Calculated properties

According to r2SCAN+rVV10, Bi$_2$Se$_2$Cl$_7$ in No. 85 has an electron DOS mass m$_{de}$ of 8.0 m₀, a conduction-band effective DOS at room temperature of 5.7e+20 cm⁻³, an energy separation to the next conduction band of 0.00 eV, an effective hole mass of 7.7 m₀, an effective hole mass for density of states calculations of 13 m₀ and a hole effective density of states (Nv) at room temperature of 1.1e+21 cm⁻³.

At the HSE06 hybrid DFT level, LiMo$_2$O$_5$(AsO$_4$) in No. 59 shows a theoretical minimum direct energy gap of 4.27 eV and a theoretical E$_{gap}$ with SO coupling of 4.26 eV.